RbYbO2 (R-3m): calculated and measured properties

### Density
| source | value | notes |
|---|---|---|
| DFT-r2SCAN | 7.35 g/cm³ | calculated |
| DFT-HSE06 | 7.436 g/cm³ | calculated |
| measured | 7.4 g/cm³ | - |